First-principles data

Measurements on unstrained PbS (phase not stated) find a band gap of 0.41 eV (direct, bulk). Within DFT-LDA, orthorhombic PbS (Amm2, no. 38) (ε$_{biax}$ = +0.5% in the (001) plane) is found to have a calculated energy band gap of 0.17 eV.
LaPtAuGa2 (P4/nmm) was studied in HSE, where its calculated energy band gap equals 0.00 eV.
Within r²SCAN, tetragonal HgCuAgGeS$_{4}$ (I-4, no. 82) (uniaxial [100] strain of -1%) is found to have a calculated energy band gap of 0.27 eV.
Experimentally, unstrained Ag (Fm-3m) has a band gap of 0 eV (a metal, no gap). 4H hexagonal Ag (+2% [11-20] uniaxial strain, lateral dimensions fixed) was studied in HSE, where its calculated energy band gap equals 0.00 eV.
Within HSE, monoclinic Ca$_{4}$BaTe$_{3}$Se$_{2}$ (Cm, no. 8) (ε$_{biax}$ = +2.4% in the (010) plane) is found to have a calculated energy band gap of 2.29 eV.
Within rev-vdW-DF2, ScHSSe (Cmc21) is found to have a calculated energy band gap of 0.81 eV.
Within r2SCAN0, tetragonal ZnCdGeSe$_{4}$ (I-4, no. 82) is found to have a calculated energy band gap of 2.73 eV.
Within r2SCAN+D4, rhombohedral C$_{4}$H$_{6}$N$_{4}$O$_{4}$ (R-3, no. 148) (at 4 GPa) is found to have a calculated energy band gap of 3.04 eV.
rhombohedral Pt$_{4}$GeTe$_{5}$ (R-3m, no. 166) (ε$_{biax}$ = -2.4% in the (11-20) plane) was studied in HISS, where its calculated energy band gap equals 0.00 eV.
triclinic C$_{16}$H$_{12}$N$_{8}$O$_{2}$ (P-1, no. 2) was studied in PBE0+SOC, where its calculated energy band gap equals 3.60 eV.
Within HSE, IrCoAl2 (P4/mmm) is found to have a calculated energy band gap of 0.00 eV.
tetragonal AuPdHf (I4mm, no. 107) was studied in GGA-PBEsol, where its calculated energy band gap equals 0.00 eV.
Within r2SCANh, monoclinic Cd$_{2}$PdK$_{2}$Cl$_{8}$ (C2/m, no. 12) is found to have a calculated energy band gap of 3.01 eV.
Within GGA-PBEsol, tetragonal Zn$_{2}$IrSc$_{3}$ (I4/mmm, no. 139) (ε$_{biax}$ = +1% in the (001) plane) is found to have a calculated energy band gap of 0.00 eV.
triclinic WCrZr$_{10}$ (P-1, no. 2) (under biaxial strain of +1.6% in the (001) plane, other dimensions fixed) was studied in HSE, where its calculated energy band gap equals 0.00 eV.
Experimentally, NbI5 (phase not stated) at ambient pressure has a band gap of 1.0 eV. triclinic NbI$_{5}$ (P-1, no. 2) (at 8 GPa) was studied in HSE12, where its calculated energy band gap equals 0.81 eV.